Computed values

With DFT-HSE06, we obtain for a (101)-oriented ScPd₅Zn₄ surface [P4/mmm] (thickness t = 9.3 Å) (remark: doubtful: it includes the strain energy of another functional's geometry) a specific surface energy of 1.50 J/m2.